Simulation summary

crystal & symmetry & functional & sizes of the largest moments within atomic spheres (Co) [μB] \\
\hline
CoY$_{2}$BaO$_{5}$ & Pnma & hybrid DFT (HSE06) & 2.52 \\